monoclinic calcium cobalt tungsten oxide (Ca2CoWO6) (P21/c), neutral W vacancy (V_W), 40-atom supercell by GGA-PBEsol -> net spin magnetisation per cell 10 μ_B, maximum atom-resolved spin moment 1.890 μ_B
cubic intermetallic NbFeIrAl (F-43m) by PBEsol+DMFT -> maximum long-time d-shell magnetic moment in the paramagnetic phase 1.184 μ_B, largest instantaneous d-shell moment m_inst 1.956 μ_B
orthorhombic intermetallic MnFe2Ga (Immm), (010) surface, film thickness 4.0 Å by PBEsol+SOC -> γ_surf 2.27 J m⁻²
gersdorffite-Pca21 (NiAsS) by GGA-PBEsol (remark: without LO-TO splitting) -> highest phonon wavenumber at q = 0 (without LO–TO splitting) 346 1/cm
orthorhombic nickel titanium oxide (NiTi2O5) (Cmcm), neutral O vacancy (V_O) (next to 1 Ni and 2 Ti), 48-atom supercell by r²SCAN -> mean radial displacement of the defect's first coordination shell (positive outward) 0.063 Å, max. displacement of host atoms 0.263 Å
rhombohedral barium rhodium antimonide (BaRh2Sb) (R-3m), (10-10) surface, film thickness 3.9 Å by r2SCAN+rVV10 -> workfunction 2.89 eV
tetragonal BaMgLaRuO6 (I-4), Rb at the Ba position (Rb_Ba), 1/4 substitution by PET-OMat-S (machine-learned potential) (remark: not the ground state) -> substitution energy E_sub 3.61 eV
monoclinic magnesium lanthanum zirconium oxide (MgLa2ZrO6) (P21/c) by GGA-PBEsol (remark: without LO-TO splitting) -> highest phonon wavenumber at q = 0 (without LO–TO splitting) 668 1/cm
tetragonal intermetallic Ti4RuFe3 (P4/mmm), (110) surface, film thickness 6.3 Å by r2SCAN+rVV10 (remark: doubtful) -> γ_surf 2.79 J m⁻²
triclinic yttrium tin telluride (Y2SnTe4) (P-1), Bi at the Sn position (Bi_Sn), 1/5 substitution by vdW-DF3-opt1 (remark: doubtful: it includes the strain energy of another functional's geometry) -> substitution energy E_sub 0.60 eV
trigonal intermetallic Ni2CuAl2 (P3m1) by EAM (force field) -> average volume per atom 15.0 Å^3/atom
BaIrCu (C2/m), (100) surface, 21.2 Å film by GGA-PBEsol -> workfunction 2.54 eV
trigonal scandium gallium aluminum oxide (ScGaAl2O6) (P-3m1), (10-10) surface, film thickness 10.9 Å by HSE -> valence band maximum below the vacuum level 7.05 eV
tetragonal intermetallic Ba4Mg3Ag (P4/mmm), (110) surface, film thickness 5.9 Å by HISS -> workfunction 2.31 eV
trigonal niobium germanide (Nb10Ge7) (P-31m), (10-10) surface, film thickness 13.4 Å by r²SCAN -> nearest-neighbor distance averaged over all atoms 2.629 Å, film thickness measured between the outermost atomic centers 12.17 Å, closest atom–atom distance 2.536 Å
tetragonal HfTaNb2Ni4Si8 (I4mm) by HSE03 -> average DOS within approximately ±0.4 eV of the Fermi level 0.259 states/eV per atom, spin polarization near E_F -19.02 %, maximum atom-resolved spin moment 0.573 μ_B